Computed values

Crystal, Symmetry, Case, Method, Remark, Maximum zone-center phonon frequency (no LO-TO splitting) [cm-1]
Cd5S5SeZn, P3m1, at p = 1 GPa, PBE, without LO-TO splitting, 292